First-principles data

Compound  Space group  Case  Theory  Result  measured
Ni3Cu (010) surface  C2/m, monoclinic  4.9 Å thick film  DFT-r2SCAN  magnetization M 0.54 μ_B/atom  -
V4MoCr3  Pmmm  neutral Cr vacancy (14-fold site), 32-atom cell  DFT-r2SCAN  density of states within about 0.4 eV of the Fermi energy 1.009 states/eV per atom  -
Si2CGe (100) surface  Fmm2, orthorhombic  5.2 Å thick film  TM  ionisation energy 4.93 eV  -
SnTeS4  P2/m  sheet, 2 layers  HSE12s  ionisation energy 6.29 eV  -
Nb2WSi6  C222, orthorhombic  Si-site Al (next to 2 Nb, 9 Si and 3 W), 4.17% Al doping  DFT-HSE06  density of states within about 0.4 eV of the Fermi energy 0.233 states/eV per atom  -
Ti2VSn (110) surface  P4/mmm, tetragonal  11.7 Å thick film  mBEEF  theoretical VBM–CBM gap 0.00 eV  -
LiYF4 (001) surface  I4_1/a, tetragonal  10.7 Å thick film  DFT-PBEsol  theoretical lowest direct bandgap 7.146 eV  bulk LiYF4 (scheelite, I41/a): band gap = 10.0 eV
CaAu2GaAl (100) surface  P4/nmm, tetragonal  4.3 Å thick film  r2SCAN+SOC  specific surface energy 0.94 J m-2  -